First-principles data

Compound & Space group & Case & Method & Pb–neighbour distance averaged over the 4 closest atoms [angstrom] \\
\hline
Zn2SnPbPBi2Sb & P1 & m/n superlattice, m = 1, n = 1 & PBEsol & 2.889 \\
PbSnRh & Pba2 & m/n superlattice, m = 2, n = 2 & r2SCAN & 2.878 \\